Formula & Symmetry & Case & Method & Result \\
\hline
Ga5AlN5As & Cm & neutral Ga vacancy (site 1 of 5), 36-atom cell & DFT (r2SCAN) & electronic density of states near the Fermi level (within about 0.4 eV) 0.172 states/eV per atom \\
IrV$_{11}$ & Immm, no. 71 & - & vdW-DF-C09 & electronic density of states near the Fermi level (within about 0.4 eV) 1.243 states/eV per atom \\
ZnAgYLa & F-43m, no. 216 & - & r2SCAN+rVV10 & electronic density of states near the Fermi level (within about 0.4 eV) 0.895 states/eV per atom \\
Ga$_4$Ag$_6$Ca & P-6m2, no. 187 & - & r2SCAN+D3(BJ)-ATM & electronic density of states near the Fermi level (within about 0.4 eV) 0.340 states/eV per atom \\
Ti3VSi8 & C2 & Al substituting for Si (site 5 of 6), 1 in 24 & DFT (r2SCAN) & electronic density of states near the Fermi level (within about 0.4 eV) 0.316 states/eV per atom \\
Sc$_6$SbAs$_3$S$_2$ & P-1, no. 2 & point defect $\mathrm{Y_{Sc}}$ (next to 3 As, 2 S and 1 Sb), substitution level 1/18 & DFT-PBEsol & electronic density of states near the Fermi level (within about 0.4 eV) 0.324 states/eV per atom \\
Al$_8$C$_3$N$_4$ & R-3m, no. 166 & point defect $\mathrm{F_{N}}$ (site 2 of 2), substitution level 1/12 & hybrid DFT (HSE06) & electronic density of states near the Fermi level (within about 0.4 eV) 0.057 states/eV per atom \\
Ga$_3$InMg$_4$Ba$_2$ & P-4m2, no. 115 & point defect $\mathrm{Ge_{In}}$, substitution level 1/4 & DFT-PBEsol & electronic density of states near the Fermi level (within about 0.4 eV) 0.640 states/eV per atom \\
RuCo5Ni4 & Pm & Mn substituting for Co (site 3 of 5), 20% Mn & r2SCAN+rVV10 & electronic density of states near the Fermi level (within about 0.4 eV) 0.857 states/eV per atom; spin polarization near E$_F$ -42.26 %; total spin moment m$_s$ of the cell 14.33 μ_B; largest local spin magnetic moment μ$_{spin}$ 3.467 μ_B \\
InTi$_4$SbN$_2$ & P-6m2, no. 187 & point defect $\mathrm{N_{i}}^{0}$, 32-atom simulation cell & r2SCAN+D3(BJ) & electronic density of states near the Fermi level (within about 0.4 eV) 0.519 states/eV per atom \\
Ba2Rh5Ge4 & Fmmm & neutral Ba vacancy, 33-atom cell & DFT (r2SCAN) & electronic density of states near the Fermi level (within about 0.4 eV) 0.373 states/eV per atom \\
AgLaMg & P-62m, no. 189 & point defect $\mathrm{Ni_{Ag}}$ (6-fold site), substitution level 1/9 & DFT-PBEsol & electronic density of states near the Fermi level (within about 0.4 eV) 0.973 states/eV per atom \\
TiV2Mo & F-43m & Ag substituting for Mo, 12.5% Ag & hybrid DFT (HSE06) & electronic density of states near the Fermi level (within about 0.4 eV) 1.036 states/eV per atom \\
RuZrBa$_2$O$_6$ & Fm-3m, no. 225 & - & DFT-PBEsol & electronic density of states near the Fermi level (within about 0.4 eV) 0.297 states/eV per atom; spin polarization near E$_F$ -56.84 %; largest local spin magnetic moment μ$_{spin}$ 1.175 μ_B \\
Co$_6$MgAsP$_3$ & P-6m2, no. 187 & point defect $\mathrm{Mn_{Co}}$ (4-fold site), substitution level 1/18 & rev-vdW-DF2 & electronic density of states near the Fermi level (within about 0.4 eV) 0.660 states/eV per atom \\
HfPd5Al & P4/mmm & - & MS-PBEl & electronic density of states near the Fermi level (within about 0.4 eV) 0.239 states/eV per atom \\
Mg$_4$CaGe$_3$ & P4/mmm, no. 123 & - & TPSS & electronic density of states near the Fermi level (within about 0.4 eV) 0.208 states/eV per atom \\
Mo$_3$Ta & P4/nmm, no. 129 & - & r2SCAN+SOC & electronic density of states near the Fermi level (within about 0.4 eV) 0.437 states/eV per atom \\
L12 InPt$_3$ & Pm-3m, no. 221 & point defect $\mathrm{Ga_{Pt}}$, substitution level 1/24 & hybrid DFT (HSE06) & electronic density of states near the Fermi level (within about 0.4 eV) 0.427 states/eV per atom \\
CaLaAgSi3 & Fmmm & As substituting for Si (site 1 of 2), 1 in 12 & optB88-vdW & electronic density of states near the Fermi level (within about 0.4 eV) 0.363 states/eV per atom \\
Au4Ag3Al & P4/mmm & neutral Ag-on-Au antisite (13-fold site), 32-atom cell & AM05 & electronic density of states near the Fermi level (within about 0.4 eV) 0.275 states/eV per atom \\
SnIn$_2$Ag$_8$ & P-1, no. 2 & point defect $\mathrm{Sn_{In}}^{0}$, 33-atom simulation cell & r2SCAN+SOC & electronic density of states near the Fermi level (within about 0.4 eV) 0.275 states/eV per atom \\
MoW$_4$Ta$_2$ & R-3m, no. 166 & - & DFT-PBEsol & electronic density of states near the Fermi level (within about 0.4 eV) 0.411 states/eV per atom \\
Zn$_5$AgAu$_8$ & I-4, no. 82 & point defect $\mathrm{In_{Zn}}$ (site 1 of 2), substitution level 1/10 & HSE12 & electronic density of states near the Fermi level (within about 0.4 eV) 0.224 states/eV per atom \\
ε-TaN & P-62m, no. 189 & point defect $\mathrm{Ru_{Ta}}$ (6-fold site), substitution level 1/18 & DFT-PBEsol & electronic density of states near the Fermi level (within about 0.4 eV) 0.174 states/eV per atom \\
InSc$_2$Se & R-3m, no. 166 & point defect $\mathrm{Ge_{In}}$, substitution level 1/7 & r2SCAN+SOC & electronic density of states near the Fermi level (within about 0.4 eV) 0.434 states/eV per atom \\
Pb$_3$Zr$_5$Te & P6$_3$/mcm, no. 193 & point defect $\mathrm{V_{Zr}}^{0}$ (7-fold site), 36-atom simulation cell & rev-vdW-DF2 & electronic density of states near the Fermi level (within about 0.4 eV) 0.570 states/eV per atom \\
WP2 & Cmc21 & Rh substituting for W, 1 in 12 & HSE12s+SOC & electronic density of states near the Fermi level (within about 0.4 eV) 0.117 states/eV per atom \\
Hf2Ge & P-62m & neutral H interstitial, 27-atom cell & optPBE-vdW & electronic density of states near the Fermi level (within about 0.4 eV) 0.451 states/eV per atom \\
GaFe$_3$ & Pm-3n, no. 223 & point defect $\mathrm{Mn_{Fe}}$, substitution level 1/24 & r2SCAN+rVV10 & electronic density of states near the Fermi level (within about 0.4 eV) 0.601 states/eV per atom; spin polarization near E$_F$ -34.23 %; total spin moment m$_s$ of the cell 61.01 μ_B; largest local spin magnetic moment μ$_{spin}$ 3.171 μ_B \\
RhCuNb$_{10}$ & C2/m, no. 12 & - & GAM & electronic density of states near the Fermi level (within about 0.4 eV) 1.069 states/eV per atom \\
Cu$_8$Y$_3$Mg & Cm, no. 8 & point defect $\mathrm{Au_{Cu}}$ (site 3 of 4), substitution level 1/24 & hybrid DFT (HSE06) & electronic density of states near the Fermi level (within about 0.4 eV) 0.470 states/eV per atom \\